DFT results

1. ZnSe, arsenic-for-selenium substitution, charge -1: hybrid DFT (HSE06) nearest-neighbor As–Zn distance (4 Zn atoms) 2.37 Å, spring constant along the As–Zn axis for each of the 4 nearest Zn atoms 6.9 eV/Å²